{"formula": "monoclinic Y2O4", "sg": "C2/m, monoclinic", "xc": "derived from r²SCAN and from diffusion Monte Carlo on cohesion (with LDA's fixed nodes)", "DMC cohesive energy density [eV/Å³]": 0.503}
{"formula": "cubic Ga2Sr3O6", "sg": "Pa-3, cubic", "case": "no spin", "xc": "DFT (r2SCAN)", "compression modulus [GPa]": 88}
{"formula": "orthorhombic Fe5B2", "sg": "Cmmm, orthorhombic", "xc": "DFT (r2SCAN)", "largest atomic magnetic moment [μ_B]": 2.84, "magnetization [T]": 2.09, "absolute value of the spin polarization at EF [%]": 9, "ferromagnetic stabilization energy relative to the lowest competing magnetic order [meV per magnetic atom]": 32}
{"formula": "orthorhombic PdSrSb", "sg": "Pnma, orthorhombic", "xc": "r²SCAN+rVV10", "net spin moment [μB per atom]": 0.00}
{"formula": "tetragonal GaNi5As", "sg": "P4/mmm, tetragonal", "xc": "DFT (r2SCAN)", "compression modulus [GPa]": 190}
{"formula": "tetragonal Fe7Mn", "sg": "I4/mmm, tetragonal", "xc": "DFT (r2SCAN)", "G [GPa]": 71, "Young's modulus [GPa]": 185}
{"formula": "rhombohedral In3Te2", "sg": "R-3m, rhombohedral", "xc": "DFT (r2SCAN)", "G [GPa]": 19, "Young's modulus [GPa]": 47}
{"formula": "trigonal Ca2SBr2", "sg": "P-3m1, trigonal", "xc": "AFQMC on cohesion (against r²SCAN)", "ΔE_coh (AFQMC − DFT) [eV/atom]": -0.04}